formula  symmetry  case  method  remark  result
Sr₃Ga₂O₆(0001) surface  R-3c  -  r2SCAN meta-GGA  perhaps lowered by a distortion  surface energy 1.04 J/m2
Cs₂PbTe₃(0 1 1) surface  Pnma  -  r²SCAN+rVV10  -  surface energy 0.24 J/m2
Pt₅Be₄Cd  P4/mmm  -  r2SCAN meta-GGA  -  B_0 208 GPa
HfTiRe  Imma  (013) surface  r2SCAN meta-GGA  -  work function φ 3.88 eV